Computed values

## HF<sub>2</sub>⁻-mediated Si–N bond breaking in the Si(NH<sub>2</sub>)<sub>2</sub>(OH)-N(SiH<sub>3</sub>)<sub>2</sub> cluster model of silicon nitride in water, 3 further explicit waters, etchant at 1 mol/L, associative path
LC-ωPBE-D3(BJ)/SMD//B3LYP-D4 results
remark: this method missed its lab check; probably overstates the barrier, as another protonated group would leave first; ωB97M-V's Si-N barriers are far below those from measured etch rates
ΔG‡ at 25 °C (maximum rise in G from the reactants or any prior minimum): 59.9 kJ/mol
common logarithm of the transition-state theory (TST) rate per bond per second in 1 molar etchant at 25 °C: 2.3

## the aqueous cleavage of the Si-O bond of Si(OH)F2-OH by OH⁻, 3 further explicit waters, etchant at 1 mol/L, an alternative to the lowest path found, associative path
LC-ωPBE-D3(BJ)/SMD//B3LYP-D4 results
remark: this method missed its lab check
ΔG‡ at 25 °C (maximum rise in G from the reactants or any prior minimum): 74.5 kJ/mol

## the aqueous cleavage of the Ge-Ge bond of Ge(GeH3)(OH)2-GeH3 (a cluster model of germanium) by F⁻, 3 further explicit waters, etchant at 1 mol/L, direct path with no adduct
r²SCAN-D4/SMD//B3LYP-D4 results
remark: this method missed its lab check; ωB97M-V's barriers for Ge and SiGe are far above those from measured etch rates
ΔG‡ at 25 °C (maximum rise in G from the reactants or any prior minimum): 101.5 kJ/mol
common logarithm of the transition-state theory (TST) rate per bond per second in 1 molar etchant at 25 °C: -5.0

## the aqueous oxidation of the Si-H bond of Si(SiH3)(CH3)(OH)-H (a cluster model of silicon with carbon) by HO2⁻, 3 further explicit waters, etchant at 1 mol/L, multistep oxidation
ωB97M-V/SMD//B3LYP-D4 results
remark: this method missed its lab check
ΔG‡ at 25 °C (maximum rise in G from the reactants or any prior minimum): 65.7 kJ/mol
common logarithm of the transition-state theory (TST) rate per bond per second in 1 molar etchant at 25 °C: 1.3
Eyring log(k<sub>2</sub>/M⁻¹ s⁻¹) per bond at 25 °C and infinite dilution: 2.1